GGA-PBEsol gives the band of the Sb-H stretch of SbH2 bonded to Si (the higher in wavenumber of 2 such; one mode per cell) at the reacting site after the step SbH3(g) → SbH2* + H* (at the two atoms of one dimer (bare Si and bare Si)) on bare Si(001)-2×1 (supercell cross-section 2.4 nm²) (remark: not checked against measurements; the product may have lower forms) an absolute IR intensity A per cell (E-field perpendicular to the surface) of 2.9 km/mol.
GGA-PBEsol predicts that the band of the torsion of NH2 bonded to Al (mixed with the rock of NH2 bonded to Al; wag of NH2 bonded to Al; one mode per cell) on (10-10) face of AlN whose topmost Al atoms each carry one NH2 and whose topmost N atoms each carry one H (supercell cross-section 0.9 nm²) (remark: not checked against measurements) has an absolute IR intensity A per cell (E-field perpendicular to the surface) of 13 km/mol.
GGA-PBEsol predicts that the band of the bend of OH bonded to Si (mixed with the motion of the slab's own bonds; Si-O stretch of OH bonded to Si; the 3rd highest in wavenumber of 3 such; one mode per cell) at the reacting site after the step Mo(CO)6 → Mo(CO)5* + CO on α-cristobalite SiO2(101) surface with 4.9 single silanol groups per nm² (supercell cross-section 1.6 nm²) (remark: not checked against measurements; the product may have lower forms; less sure, as it couples to atoms that were held) has an absolute IR intensity A per cell (E-field perpendicular to the surface) of 36 km/mol.
GGA-PBEsol gives the band of the scissor of NH2 bonded to Si (one mode per cell) at the reacting site before the step N-H* + SiH2I2 → N-SiH2I* + HI on (0001) face of beta-Si3N4 carrying 6.0 NH2 sites and 6.0 NH sites per nm² (supercell cross-section 1.5 nm²) (remark: not checked against measurements) an absolute IR intensity A per cell (E-field perpendicular to the surface) of 29 km/mol.
rev-vdW-DF2 gives the band of the symmetric Ru-C stretch of CH3 bonded to three Ru (mixed with the skeletal bend at Ru bonded to C and 9 Ru; one mode per cell) at the reacting site before the step Me* + H* → CH4 (earlier: CH4 dissociates at a bond to H) on clean Ru(0001) (supercell cross-section 1.0 nm²) (remark: not checked against measurements) an absolute IR intensity A per cell (E-field perpendicular to the surface) of 0.2 km/mol.
GGA-PBEsol predicts that the band of the umbrella of CH3 bonded to Si (3 modes per cell) at the reacting site after the step Ge-H* + SiMe3(NMe2) → Ge-SiMe3* + HNMe2 on H–Ge(100)(2×1) with one Ge–H bond per dimer atom (supercell cross-section 1.3 nm²) (remark: not checked against measurements; the product may have lower forms) has an absolute IR intensity A per cell (E-field perpendicular to the surface) of 5.2 km/mol.
GGA-PBEsol predicts that the band of the skeletal bend at Mo bonded to Cl and four O (mixed with the skeletal bend at Hf bonded to seven O; one mode per cell) at the reacting site after the step MoO2Cl2 → MoO2Cl* + Cl* on m-HfO2(-111) surface without adsorbates (supercell cross-section 1.3 nm²) (remark: not checked against measurements; the product may have lower forms) has an absolute IR intensity A per cell (E-field perpendicular to the surface) of 25 km/mol.
rev-vdW-DF2 predicts that the band of the Mo-F stretch of F bonded to Mo (2 modes per cell) at the reacting site before the step O-MoF5* + H2O → O-MoF4(OH)* + HF (earlier: MoF6 binds at O-H and loses F as HF) on hydroxylated α-Al2O3(0001) (15.3 bridging OH/nm²) (supercell cross-section 1.4 nm²) (remark: not checked against measurements) has an absolute IR intensity A per cell (E-field perpendicular to the surface) of 84 km/mol.